Simulation summary

When a 3-atom Ta cluster on TiN(111) terminated by a complete O layer at the positions of the next N layer (unreacted with the surface) is calculated with PBEsol (remark: the same calculation in r2SCAN+rVV10 missed its lab check; rests on an intact structure that is metastable against reacting with the surface; an idealized termination), the energy of the heaped or upright form less the flat-lying form is -0.24 eV. We ran r2SCAN+rVV10 on r2SCAN geometries on a single interstitial Al atom in a-SiO2 (charge +1, Fermi level at mid-gap, mean over cells' lowest sites) (remark: not checked against measurements; a learned potential made the glass) and found that its solution energy with bulk aluminum as the reference state is 0.49 eV and its solution energy relative to an isolated Al atom is -3.24 eV. When perovskite SrTiO3 with 1 La for Sr and 1 N for O in 4 formula units (lowest arrangement found, stress-free, space group P1) is calculated with r2SCAN+rVV10 (remark: not checked against measurements), the La effective coordination number is 10.1, the largest lanthanum shift from the ideal position is 0.12 Å, the mean distance between titanium and its coordinating neighbours is 1.961 Å, the shortest Ti bond length is 1.897 Å, the Ti effective coordination number is 5.9 and the largest titanium shift from the ideal position is 0.10 Å. When S on O's site in Cu2O (space group Pn-3m) is calculated with DD-RSH-CAM, the only stable charge state is 0.00 e. We ran ωB97X-D3(BJ) on the gas-phase formation of InHF2 and AlH2F from InF3 and AlH3 via ligand exchange and found that its length of the reacting In–F bond in the first reactant is 1.92 Å, its MBO of the reacting In–F bond in reactant 1 is 0.91, its Hirshfeld stockholder charge of the first reactant's indium atom is 0.99 e, its reacting Al-H bond distance in reactant 2 is 1.59 Å, its Mayer bond order in reactant 2 of the Al–H bond involved in the reaction is 0.95 and its Al Hirshfeld charge (reactant 2) is 0.49 e. When a full inhibitor layer of phenol (bound by phenol → C6H5O* + ½ H2) on clean (111) facet of Cu (1.48 nm² cell, 4.7 molecules per nm²) is calculated with rev-vdW-DF2//r2SCAN+rVV10 (remark: r2SCAN+rVV10 missed its lab check on layers' densities and losses; the full layer is bonded otherwise than a lone molecule), the mean per-molecule reaction energy (ΔE) is -0.41 eV and the reaction energy for reinstating the most weakly bound molecule in the layer is -0.49 eV. We ran BEEF-vdW on rescaled rev-vdW-DF2 geometries on outward H diffusion at Nb(110) (1.6 H atoms/nm², from its most stable site 2.15 to 4.3 Å deep to that up to 2.15 Å deep) and found that its overall barrier height excluding zero-point energy is 0.33 eV. We ran r2SCAN on interstitial Cl in amorphous In-Zn-O with an In/Zn atomic ratio of 5/1 (at a site where it rests at charge -1 as a chloride ion, with Cl bonded to Zn at 2.41 Å, Zn at 2.42 Å, In at 2.83 Å, Fermi level at the conduction band minimum, against ½Cl2) (remark: a learned potential made the glass; not checked against measurements; one site in one model) and found that its E_f (q = -1) is -0.93 eV. When the initial uptake of bis(ethylcyclopentadienyl)ruthenium after the inhibitor (dimethylamino)trimethylsilane (100 Pa; a layer with a one-molecule gap in each cell wherever it stays) on bare Ru(0001) versus α-cristobalite SiO2(101) with 4.9 single silanols per nm² (precursor at 10 Pa) is calculated with transition-state theory on optB88-vdW//r2SCAN+rVV10 (no better than guessing on published processes) (remark: r2SCAN+rVV10 missed its lab check on sticking probabilities; first steps on ideal surfaces, not a film's selectivity; this approach missed its lab check on selectivity; uptake on Ru(0001) may be too high; uptake on hydroxylated cristobalite is rough), the log10 of the uptake rate on Ru(0001) over that on hydroxylated cristobalite (150 °C) is 22.8, the log10 of the uptake rate on Ru(0001) over that on hydroxylated cristobalite (250 °C) is 19.7 and the log10 of the uptake rate on Ru(0001) over that on hydroxylated cristobalite (350 °C) is 17.7. When L12 scandium trialuminide is calculated with RPBE//rev-vdW-DF2, the enthalpy of formation at 298 K (harmonic approximation) is -0.437 eV/atom. When the reaction Ru(chd)(CO)2* + H2 → RuH(CO)2(chd·H)* (and then RuC8H10O2 leaves to the gas) on methylated amorphous SiO2 (a model of SiOCH), with 2.8 Si-CH3 and 1.4 OH per nm², carrying the product of Ru(chd)(CO)3 → Ru(chd)(CO)2* + CO (1.45 nm² cell) is calculated with ωB97M-V//r2SCAN+rVV10 (remark: not checked against measurements; one patch of a glass that a learned potential made; the slab may have a lower form), the activation energy from the adsorbed state is 0.42 eV, the saddle-point energy relative to the isolated reactants is 0.33 eV, the largest local barrier along the path, from an on-path minimum is 0.74 eV, the ΔE, separated reactants → adsorbed products is -0.65 eV, the energy of the separated products relative to the separated reactants is 0.07 eV and the ΔE_des (gaseous product) is 0.72 eV. We ran transition-state theory on ωB97M-V//r2SCAN+rVV10 on the reaction SiH4(g) + Cl* → SiH3* + HCl(g) (exchange with a surface group; the two bonds swap partners) at a surface Si atom that is rebonded to a step on chlorine-terminated Si(001)-2×1 surface with SB steps in the rebonded configuration (4.73 nm² cell) (remark: not checked against measurements) and found that its log10(rate/s⁻¹) per free site from the gas at 1 Torr, 400 °C is -9.6, its log10(rate/s⁻¹) per free site from the gas at 1 Torr, 600 °C is -6.5, its log10(rate/s⁻¹) per free site from the gas at 1 Torr, 800 °C is -4.6, its log10(rate/s⁻¹) per free site from the gas at 1 Torr, 1000 °C is -3.2, its lg(k/s⁻¹), adsorbed state → TS, at 400 °C is -2.5 and its lg(k/s⁻¹), adsorbed state → TS, at 600 °C is 0.9. When the reaction Ru(tmm)* → Ru(CH2C(CH)CH2)* + H* on Ru(0001) (tmm: trimethylenemethane) is calculated with RPBE//rev-vdW-DF2 (remark: this method puts whole depositions too far uphill), the energy change of the surface reaction, each species adsorbed on its own is -0.40 eV. We ran r2SCAN on ZrO2 (polar orthorhombic Pca2₁) doped with Mg on 3.12% of the cation sublattice and charge-balanced by vacancies on 1.56% of O sites ((001) film at -2% biaxial strain, one quasi-random Zr31MgO63 cell) (remark: not checked against measurements) and found that its a-axis lattice constant is 5.171 Å, its b-axis lattice parameter is 4.969 Å and its lattice constant c is 5.173 Å. When the gas-phase dissociative electron attachment e⁻ + NbO(OMe)2 → Nb(OMe)2 + O⁻ is calculated with ωB97M-V//ωB97X-D3(BJ) (remark: not checked against measurements), the minimum energy thermochemically required for the reaction at 0 K is 5.66 eV. We ran r2SCAN ΔSCF on a Vac_In-Vac_O pair in monoclinic IGZO (space group P2/m, #10) (Ga and Zn ordered in rows, charge -1, on the O site with 1 Zn at 1.98 Å and 3 In at 2.15 to 2.17 Å and the In site with 6 O at 2.15 to 2.21 Å, atom: In with 6 O at 2.06 to 2.32 Å, 3.2 Å from the defect) (remark: such values missed their lab check, which had only other elements) and found that its In 3d binding energy shift with respect to the corresponding site in the pristine bulk is -0.81 eV, its In 3d core-level binding energy shift relative to the average over In sites in the perfect crystal is -0.84 eV, its initial-state term of ΔEB(In 3d) (defective minus perfect crystal, same site) is -0.82 eV and its final-state relaxation contribution to the In 3d BE shift from the perfect-lattice value at the same site is 0.01 eV. When a Zn atom (neighbours O at 1.87, 1.97, 2.01, 2.24 and 2.34 Å; nearest metal Ga at 2.84 Å; 3.97 Å from the defect) at interstitial H (charge 0; as H on metal; nearest metals Zn at 1.8 Å, Zn at 1.9 Å, Zn at 2.8 Å, Zn at 3.1 Å and Ga at 3.3 Å) in amorphous ternary oxide containing gallium and zinc in a mole ratio of 2 to 1 is calculated with HSE06 on r2SCAN geometries (remark: a learned potential made the glass; this form is never the stable one in HSE06), the atomic s spin population ρs in the PAW sphere is 0.005 electrons, the α minus β p-electron population in the atom's PAW sphere is 0.005 electrons and the d spin density integrated over the atom's PAW sphere is 0.007 electrons. When interstitial hydrogen in amorphous indium gallium zinc oxide (In:Ga:Zn = 1:4:1) (174-atom sample no. 7) is calculated with HSE06 + transition-state theory with r2SCAN prefactors (remark: a learned potential made the glass; the activation energy is too high, to judge by measurements), the log10 of the effective defect diffusivity in cm²/s at 100 °C, Fermi level at the conduction band minimum, including trapping at charge -1 is -18.7, the log10 of the effective defect diffusivity in cm²/s at 200 °C, Fermi level at the conduction band minimum, including trapping at charge -1 is -15.2, the log10 of the effective defect diffusivity in cm²/s at 300 °C, Fermi level at the conduction band minimum, including trapping at charge -1 is -12.9 and the log10 of the effective defect diffusivity in cm²/s at 400 °C, Fermi level at the conduction band minimum, including trapping at charge -1 is -11.3. We ran ωB97M(2)//PBE0-D3(BJ) on the gas-phase reaction SiF4(NH3) → SiF4 + NH3 (remark: not checked against measurements) and found that its bond dissociation energy at 298 K (as an enthalpy) is 31.4 kJ/mol. We ran scalar-relativistic ωB97M-V on an isolated pair of neutral W and Pb atoms (lowest electronic state found, relative to the separate atoms) (remark: not checked against measurements) and found that its interatomic potential at 0.45 Å is 7971.2 eV, its interatomic potential at 0.5 Å is 5539.9 eV, its interatomic potential at 0.6 Å is 2857.6 eV, its interatomic potential at 0.7 Å is 1591.4 eV, its interatomic potential at 0.8 Å is 926.8 eV and its interatomic potential at 0.9 Å is 559.6 eV. When the nearest metal to an H on metal at interstitial H (charge -1) in a-InGaZnO (In:Ga:Zn = 1:2:1) is calculated with r2SCAN ΔSCF (remark: not checked against measurements; a learned potential made the glass; most sites include a lasting rearrangement of the glass; most sites probably have a lower form), the dispersion (1 s.d.) of gallium 2p core-level shifts among the 5 such sites occupied by gallium is 0.31 eV and the dispersion (1 s.d.) of zinc 2p core-level shifts among the 8 such sites occupied by zinc is 0.26 eV. When an O atom (in C5H9O2; bonded to C, and to Hf of the surface; one of 2 alike) of reacted tBuCOOH (split into C5H9O2 (on Hf) and H (on O)) on hydroxylated m-HfO2(-111) with terminal and bridging OH coverages of 2.3 and 2.3 nm⁻² (coverage 0.76 per nm²) is calculated with PBEsol ΔSCF on r2SCAN+rVV10 geometries (remark: its lab check passed, but had no case like this; other products may be lower), the EB(O 1s) (adsorbate-free surface E_vac = 0, calibrated to one experimental line) is 537.13 eV and the O 1s chemical shift referenced to the substrate's own O 1s line is 1.78 eV. When a Ru_i center in bixbyite yttrium oxide is calculated with DD-RSH-CAM, the nearest-neighbour distance dNN of Ru (neighbour: O), charge 0 is 2.39 Å and the nearest-neighbour distance dNN of Ru (neighbour: O), charge -2 is 2.02 Å. We ran harmonic transition-state theory on optB88-vdW//rev-vdW-DF2 on the reaction CH3CH2CH2C* → CH3CH2CHC* + H* on Ir(211) (remark: the same calculation in rev-vdW-DF2 missed its lab check on barriers) and found that its log10 of the forward rate coefficient in s⁻¹ at 200 °C is 8.4, its log10 of the forward rate coefficient in s⁻¹ at 300 °C is 9.2, its log10 of the forward rate coefficient in s⁻¹ at 400 °C is 9.8 and its log10 of the reverse rate coefficient in s⁻¹ per surface site at 300 °C, for unit coverages of the reacting species is 6.0.